With r2SCAN, we obtain for B substituting for the Ge atom at a dangling-bond site (three Ge back bonds) near the GeO₂/Ge(001) interface (in the germanium, 0.8 Å away from interface 1) (remark: one site in one model; not checked against measurements) a passivation reaction energy (negative if exothermic) exchanging atoms with α-rhombohedral B and Ge (Fermi level at mid-gap of Ge) of 1.03 eV.